Simulation summary

- Hf5ZrB3N2 [P1, no. 1]: PET-OMat-S (machine-learned potential) shear modulus (Hill average) 112.0 GPa, Young's modulus (Hill average) 276.9 GPa, highest zone-centre vibration of the computed cell 648.8 cm⁻¹, energy of mixing from Zr6B3N2 and Hf6B3N2 in the C2/m structure 1.057 meV/atom, Poisson's ratio (Hill average) 0.237, longitudinal speed of sound in a polycrystal 5.435 km/s
- Sr2Mg2ZnAu3Ga4 [Cm, no. 8]: MACE-MPA-0 (machine-learned potential) shear modulus (Hill average) 27.87 GPa, Young's modulus (Hill average) 71.80 GPa, highest zone-centre vibration of the computed cell 205.8 cm⁻¹, energy of mixing from SrMgZn2Ga2 and SrMgAu2Ga2 in the P-3m1 structure -1.335 meV/atom, Poisson's ratio (Hill average) 0.288, longitudinal speed of sound in a polycrystal 3.559 km/s
- Co2PdNi6 [C2/m, no. 12]: EAM (force field) shear modulus (Hill average) 69.09 GPa, Young's modulus (Hill average) 183.0 GPa, Poisson's ratio (Hill average) 0.325, longitudinal speed of sound in a polycrystal 5.351 km/s, transverse speed of sound in a polycrystal 2.728 km/s, elastic Debye temperature 403.7 K
- InGa4P4As [Cm]: PET-MAD-S 1.6 (machine-learned potential) shear modulus (Hill average) 43.87 GPa, Young's modulus (Hill average) 109.4 GPa, Poisson's ratio (Hill average) 0.247, Vickers hardness (empirical estimate) 6.624 GPa, longitudinal speed of sound in a polycrystal 5.369 km/s, transverse speed of sound in a polycrystal 3.113 km/s
- MgAl2Se2Te2 [C2, no. 5]: DFT-PBEsol shear modulus (Hill average) 16.91 GPa, Young's modulus (Hill average) 43.27 GPa, highest zone-centre vibration of the computed cell 356.3 cm⁻¹, Poisson's ratio (Hill average) 0.279, longitudinal speed of sound in a polycrystal 3.664 km/s, transverse speed of sound in a polycrystal 2.029 km/s
- Co5Al3Ga3 [Imm2, no. 44]: MACE-MPA-0 (machine-learned potential) shear modulus (Hill average) 87.60 GPa, Young's modulus (Hill average) 222.5 GPa, highest zone-centre vibration of the computed cell 327.4 cm⁻¹, energy of mixing from Co5Ga6 and Co5Al6 in the Immm structure -0.957 meV/atom, Poisson's ratio (Hill average) 0.270, longitudinal speed of sound in a polycrystal 6.284 km/s
- LaIrAl2 [R3m, no. 160]: MACE-MPA-0 (machine-learned potential) shear modulus (Hill average) 31.85 GPa, Young's modulus (Hill average) 83.56 GPa, elastic constant C11 175.8 GPa, elastic constant C12 90.93 GPa, elastic constant C13 37.76 GPa, elastic constant C33 73.64 GPa
- Zr2MoGe2 [P4/mbm, no. 127]: PET-OMat-S (machine-learned potential) shear modulus (Hill average) 92.69 GPa, Young's modulus (Hill average) 229.7 GPa, elastic constant C11 266.3 GPa, elastic constant C12 110.3 GPa, elastic constant C13 88.48 GPa, elastic constant C33 223.5 GPa
- W2S5O [I4/mmm, no. 139]: DFT-r2SCAN shear modulus (Hill average) 46.93 GPa, Young's modulus (Hill average) 124.2 GPa, Poisson's ratio (Hill average) 0.323, longitudinal speed of sound in a polycrystal 6.043 km/s, transverse speed of sound in a polycrystal 3.088 km/s, elastic Debye temperature 362.5 K
- NaInP [P-1, no. 2]: DFT-PBEsol shear modulus (Hill average) 15.76 GPa, Young's modulus (Hill average) 41.00 GPa, Poisson's ratio (Hill average) 0.301, longitudinal speed of sound in a polycrystal 3.834 km/s, transverse speed of sound in a polycrystal 2.045 km/s, elastic Debye temperature 233.2 K
- AgCuAlGaSe4 [Pm, no. 6]: PET-MAD-S 1.6 (machine-learned potential) shear modulus (Hill average) 22.32 GPa, Young's modulus (Hill average) 59.66 GPa, highest zone-centre vibration of the computed cell 370.2 cm⁻¹, energy of mixing from AgCuAl2Se4 and AgCuGa2Se4 in the Amm2 structure -0.084 meV/atom, Poisson's ratio (Hill average) 0.337, longitudinal speed of sound in a polycrystal 4.164 km/s
- CaLaPdAg [Pm, no. 6]: PET-OMat-S (machine-learned potential) shear modulus (Hill average) 17.02 GPa, Young's modulus (Hill average) 45.60 GPa, Poisson's ratio (Hill average) 0.339, longitudinal speed of sound in a polycrystal 3.370 km/s, transverse speed of sound in a polycrystal 1.662 km/s, elastic Debye temperature 186.3 K